We ran optB88-vdW//rev-vdW-DF2 on the elementary step *Al(N(CH3)2) → *Al + *N(CH3)2 on the Al termination of Al3Ta(110) (remark: the same calculation in rev-vdW-DF2 missed its lab check) and found that its transition-state energy relative to the adsorbed reactant is 0.35 eV.
When an H atom (of a hydroxyl; nearest O at 0.987 and 1.78 Å; its O has Zn at 1.97 Å (which has 4 O), In at 2.23 Å (6 O), In at 2.30 Å (5 O)) at interstitial H (charge -1; as a hydroxyl; nearest metals Zn at 2.5 Å, Ga at 2.8 Å, In at 2.8 Å, In at 3.0 Å and In at 3.0 Å) in amorphous InGaZnO_x (In/Ga/Zn molar ratio 2/1/1) is calculated with LAK on r2SCAN geometries (remark: such values missed their lab check, which had only other elements; a learned potential made the glass; it may ionize in a larger cell; metals trap two of the electrons, and in HSE06 such forms are almost never as stable as charge +1), the ²H quadrupolar coupling constant (C_Q) is 0.227 MHz and the quadrupolar asymmetry parameter ηQ is 0.01.
When the etch step (*Si)3Si• + CHF3(g) → (*Si)3SiF + CHF2(g) (the dangling bond taking F from CHF3) on H/Si(111) at a coverage of one H on every top-layer Si atom (1.15 nm² supercell) is calculated with transition-state theory on rev-vdW-DF2//r2SCAN+rVV10 (remark: r2SCAN+rVV10 missed its lab check on barriers; semilocal DFT tends to lower or remove radicals' barriers), the decadic logarithm of the barrier-crossing frequency per vacant site in s⁻¹ from the gas at 1 Torr and 25 °C is -10.8, the decadic logarithm of the barrier-crossing frequency per vacant site in s⁻¹ from the gas at 1 Torr and 250 °C is -4.8, the decadic logarithm of the barrier-crossing frequency per vacant site in s⁻¹ from the gas at 1 Torr and 600 °C is -1.4 and the log10 of the rate constant in s⁻¹ for reaction from the adsorbed state at 25 °C is -2.2.
We ran ωB97M-V//r2SCAN+rVV10 on the reaction Zr(PMe3)* + PMe3(g) → Zr(PMe3)2* at a top Zr atom (originally bonded to 6 F) on β-ZrF4(-111) slab (surface unit cell of 1.80 nm²) (remark: not checked against measurements; a state may be metastable) and found that its reaction energy of ligand uptake is -0.67 eV.
When gaseous MnCl(CO)5 (name: pentacarbonylchloromanganese) is calculated with B2GP-PLYP-D3(BJ)//ωB97X-D3(BJ) (remark: not checked against measurements; the double hybrid and the other functionals disagree; spin-contaminated), the E(neutral) − E(anion) with both at the neutral equilibrium geometry is -0.51 eV.
We ran r2SCAN+rVV10 on a 180° ferroelectric domain wall lying in the (31-40) plane of wurtzite ZnS (kinked IDB*, kink spacing 3½ cells, migrating by kink motion, -4% biaxial strain perpendicular to the polar axis) (remark: not checked against measurements; small changes of the gap are unreliable) and found that its computed Eg (of a single domain, on the supercell's k-mesh) is 2.67 eV, its computed Eg (with the walls, on the supercell's k-mesh) is 2.75 eV, its valence band maximum referenced to the monodomain VBM is 0.01 eV and its conduction band edge relative to a single domain's is 0.08 eV.
We ran r2SCAN + one-dimensional multiphonon theory with HSE06 coupling on Pt substituting for Ga (PtGa) in IGZO (P2/m, no. 10) (cation-ordered structure, total magnetic moment 0 μB for q = +1 and 1 μB for q = 0) (remark: a lower electronic state was found; such values missed their lab check badly, and real capture can be far faster) and found that its direct NMP hole capture cross section, 300 K, charge state 0 is 2e-16 cm².
We ran PBEsol ΔSCF on r2SCAN+rVV10 geometries on an N atom (bonded to 2 H and N, and to Cu of the surface) of intact adsorbed Me2NNH2 on bare Cu(111) (coverage 1.14 per nm²) (remark: not checked against measurements) and found that its core-level N 1s binding-energy shift (relative to N bonded to 2 H and N in gaseous Me2NNH2, after adding the adsorbate-free surface's work function) is 0.10 eV.
When an interstitial O atom (O(i)) in calcium fluoride (Fm-3m, no. 225) (μi = μi(pure element) for every species) is calculated with rev-vdW-DF2 with HSE06 band edges (remark: a lower state may be missing; the guest may have taken a host atom's site; not checked against measurements), the formation energy (EF = Eg/2) is 2.29 eV and the favoured charge state with the Fermi energy at the middle of the band gap is -1 e.
We ran LDA on wurtzite GaN with Sc on 16.7% of the cation sites ((0001) film at +1% biaxial strain, one quasi-random Ga40Sc8N48 cell, single domain) (remark: the same calculation in r2SCAN+rVV10 missed its lab check) and found that its out-of-plane d33,f of a substrate-clamped film is 5.14 pm/V.
We ran r2SCAN on r2SCAN+rVV10 geometries on a surface Al atom (bonded to 3 O and H; 0.2 Å above the adsorbate-free surface's top heavy atom) beside reacted SiHMe3 (split into C2H7Si (on Al and O) and CH3 (on Al)) on clean (0001)-oriented α-Al2O3 surface (surface coverage 0.73 nm⁻²) (remark: other products may be lower) and found that its net Bader charge of the aluminum atom in the ground state is 2.45 e and its Bader charge of Al with the core hole (hole charge included) is 2.85 e.
When rock salt GaN with Zn on 16.7% of the cation sites and Ti on 16.7% of the cation sites (stress-free, one quasi-random Ga32Zn8Ti8N48 cell) is calculated with r2SCAN+rVV10, the effective CN of Ga is 5.9, the d_mean(Ga), bond length is 2.107 Å, the effective CN of Ti is 5.5, the d_mean(Ti), bond length is 2.066 Å, the effective CN of Zn is 5.9 and the d_mean(Zn), bond length is 2.178 Å.
When the gas-phase reaction SiH3N(C(CH3)(NCH(CH3)2))(CH(CH3)2) → SiHN(C(CH3)(NCH(CH3)2))(CH(CH3)2) + H2 is calculated with transition-state theory on ωB97M-V//PBE0-D3(BJ) with Lindemann falloff (remark: this method missed its lab check on main-group rates), the base-10 logarithm of the reaction rate constant in s⁻¹ at 300 °C in N2 at 100 Pa is -8.2.
We ran ωB97M-V//ωB97X-D3(BJ) on the gas-phase dissociation Hf(EtCp)(NMe2)⁻ → Hf(NMe2) + EtCp⁻ (remark: not checked against measurements) and found that its reaction energy for dissociation at 0 K is 2.73 eV.
We ran ωB97M-V//ωB97X-D3(BJ) on the gas-phase dissociation ZrCl3(NC4H8)⁺ → ZrCl3⁺ + NC4H8 (ligand: pyrrolidino) (remark: not checked against measurements) and found that its reaction energy for dissociation at 0 K is 3.44 eV.
We ran r2SCAN + T-matrix and Boltzmann transport on an interstitial Mo atom (Mo(i)) in 4H-silicon carbide (4H structure, charge-neutral defects, mean over crystallographic directions) (remark: this method missed its lab check; rough, as it's largely extrapolated to long waves) and found that its phonon heat conductivity for 1 × 10²¹ defects per cubic centimeter at room temperature is 51.2 W/(m·K).
We ran RPBE//r2SCAN+rVV10 on the reaction C4H7O* + H2 → butanal + H* at a full inhibitor layer of butanal (bound by butanal → C4H7O* + ½ H2; 3.8 per nm²) on bare ruthenium(0001) (1.57 nm² surface unit cell) (remark: r2SCAN+rVV10 missed its lab check on layers' densities and losses) and found that its apparent activation energy relative to the separated reactants is 0.30 eV, its maximum barrier from a local minimum on the reaction path is 0.21 eV, its reaction energy before product desorption, relative to the separated reactants is -0.06 eV, its ΔE_rxn (separated reactants → separated products) is -0.95 eV, its reaction energy including product desorption, relative to the separated reactants, with the surface annealed is -1.11 eV and its desorption energy of the gaseous by-product is -0.88 eV.
When AlEt3 adsorbed on TiN(111), with a full layer of NH in the places of the next N (adsorbed as the whole molecule, 1.08 per square nanometre) is calculated with r2SCAN+rVV10 (remark: not checked against measurements; an idealized termination; counts from the monomer, though the vapour can be largely dimers), the adsorption energy E_ads (negative = exothermic) is -1.16 eV.
We ran B2GP-PLYP-D3(BJ)//ωB97X-D3(BJ) on the gas-phase dissociative ionization e⁻ + GeF3I → GeF2I + F⁺ + 2 e⁻ (remark: not checked against measurements) and found that its minimum energy thermochemically required for the reaction at 0 K is 22.46 eV.
When the reaction O-H* + Hf(MeCp)2Me(OMe) → O-Hf(MeCp)2(OMe)* + CH4 (Hf(MeCp)2Me(OMe) = methoxo(methyl)bis(methylcyclopentadienyl)hafnium) at a full inhibitor layer of (dimethylamino)trimethylsilane (bound by SiMe3(NMe2) + H* → SiC3H9* + C2H7N; 2.8 per nm²) on amorphous SiO2 with 4.1 OH per nm² (1.45 nm² cell) is calculated with ωB97M-V//r2SCAN+rVV10 (remark: not checked against measurements; a structure isn't fully relaxed; from a constrained structure, not a true saddle; one patch of a glass that a learned potential made; the slab has a lower form), the apparent activation energy relative to the separated reactants is 2.48 eV, the activation energy from the adsorbed state is 3.33 eV and the transition-state energy difference between the inhibited and uninhibited surfaces (inhibited − uninhibited, each at its best site) is 3.09 eV.
When Ge at the Σ17 (530)[001] STGB in bcc Mo (most stable interstitial segregation site, A = 0.87 nm² per solute atom) is calculated with r2SCAN (remark: this method missed its lab check), the solute binding energy relative to a substitutional site in bulk Mo, negative if bound is 0.00 eV.
We ran ωB97M-V//ωB97X-D3(BJ) on gaseous CoH (name: cobalt monohydride) and found that its energy change of the cation on relaxation from the neutral geometry is 0.00 eV.
We ran CCSD(T)//ωB97X-D3(BJ) on the gas-phase dissociative electron attachment e⁻ + SnH2Me → SnH2 + CH3⁻ (remark: not checked against measurements) and found that its minimum energy thermochemically required for the reaction at 0 K is 1.64 eV.
When an O atom (bonded to 1 In and 2 Ga; to 2 In and 1 Ga without the defect; 2.06 Å from the defect) at an O vacancy (charge 0; the missing O was bonded to 2 In and 2 Ga; nearest metals Ga at 1.8 Å, In at 1.8 Å, Ga at 2.2 Å, In at 2.8 Å and Ga at 3.5 Å) in amorphous In-Ga oxide (In:Ga = 1:2) is calculated with LAK on r2SCAN geometries (remark: such values missed their lab check; a learned potential made the glass; includes a lasting rearrangement of the glass), the ¹⁷O NMR quadrupolar coupling parameter C_Q is 4.26 MHz.
When the gas-phase dissociative electron attachment e⁻ + SnMe(NH2)3 → SnMe(NH2)2⁻ + NH2 is calculated with CCSD(T)//ωB97X-D3(BJ) (remark: not checked against measurements), the minimum energy thermochemically required for the reaction at 0 K is 1.36 eV.
When the aqueous cleavage of the Si-Ge bond of Si(GeH3)2(OH)-GeH3 (a cluster model of SiGe) by F⁻ (3 further explicit waters, etchant at 1 mol/L, associative path) is calculated with ωB97M-V/C-PCM//B3LYP-D4 (remark: this method missed its lab check), the relative Gibbs energy of the pre-reactive complex (25 °C, separated reactants as zero) is 22.4 kJ/mol, the Gibbs free energy change at 25 °C from the separated reactants to transition state 1 (Si-F bond-forming step) is 35.1 kJ/mol, the Gibbs free energy at 25 °C of adduct intermediate Int1 referenced to the infinitely separated reactants is 19.8 kJ/mol, the Gibbs energy of the 2nd intermediate with respect to the infinitely separated reactants at 25 °C (bond ruptured, new group attached to the centre) is 27.7 kJ/mol, the ΔG(TS3, H transfer) vs. separated reactants at 25 °C is 32.1 kJ/mol and the G_rel of the product complex (25 °C, reference: infinitely separated reactants) is -43.5 kJ/mol.
When the cleavage of the Si–N bond by aqueous HF2⁻ in the Si(CH3)(NH2)2-NHSiH3 cluster model of SiCN (3 additional explicit H₂O, etchant at 1 mol L⁻¹, associative reaction path) is calculated with ωB97M-V/C-PCM//B3LYP-D4 (remark: this method missed its lab check; probably overstates the barrier, as another protonated group would leave first; ωB97M-V's Si-N barriers are far below those from measured etch rates), the Gibbs free energy barrier at 25 °C (largest rise from the reactants or any preceding minimum) is 72.2 kJ/mol and the log10(k_Eyring/s⁻¹) per bond at 25 °C with 1 mol/L etchant is 0.1.
When the gas-phase dissociative electron attachment e⁻ + WH2F2 → WHF2 + H⁻ is calculated with CCSD(T)//ωB97X-D3(BJ) (remark: not checked against measurements; a ground state's spin is unsure), the minimum energy thermochemically required for the reaction at 0 K is 2.22 eV.
When V_Rh-V_Si divacancy in rhodium silicide (P213, no. 198) is calculated with PBEsol (remark: not checked against measurements), the binding energy of the complex for Si vacancy and Rh vacancy (isolated defects minus complex) is 0.16 eV.
We ran r2SCAN+rVV10 on AlN:Dy (16.7 cat%), layered hexagonal structure with the layers fixed flat (no applied stress, one SQS realization with cell contents Al40Dy8N48) and found that its effective CN of Al is 4.2, its d_mean(Al), bond length is 1.955 Å, its effective CN of Dy is 4.8, its d_mean(Dy), bond length is 2.223 Å, its effective CN of N is 4.0 and its d_mean(N), bond length is 1.976 Å.
We ran PW6B95-D3(BJ)//ωB97X-D3(BJ) on gaseous MoH2(SiH3)Cp and found that its E(singlet) − E(triplet) is 10.5 kJ/mol.
We ran r2SCAN+rVV10 on Ce-doped antipolar orthorhombic Pbca HfO2 with 6.25% of the cation sites occupied by Ce (Hf30Ce2O64 SQS supercell, one configuration, matched to the polar phase's (111) plane at +1% biaxial strain, own lowest-energy orientation) (remark: not checked against measurements) and found that its computed Eg (counting any defect levels) is 2.44 eV.